Computed values

Q: What does DFT (PBEsol) give for Ag2GaBSe4 (I-4) (remark: doubtful)?
A: The hole mass (harmonic mean over directions) is 0.638 m_e.

Q: What does HSE06 hybrid DFT give for ordered Ta<sub>3</sub>ZnGa<sub>0.5</sub>Al<sub>1.5</sub> (C2)?
A: The volume is 16.3 Å³ per atom.

Q: What does r²SCAN+SOC give for SrPtSi<sub>3</sub> (I4mm)?
A: The density of states within about 0.2 eV of the Fermi level is 0.283 states/eV per atom.

Q: What does MACE-MPA-0 (machine-learned potential) give for TaNb<sub>2</sub>W<sub>2</sub>Mo (Cmmm)?
A: The shear modulus (Hill average) is 87.48 GPa, the Young's modulus (Hill average) is 237.5 GPa, the Poisson's ratio (Hill average) is 0.357, the longitudinal speed of sound in a polycrystal is 5.386 km/s, the transverse speed of sound in a polycrystal is 2.539 km/s and the elastic Debye temperature is 331.3 K.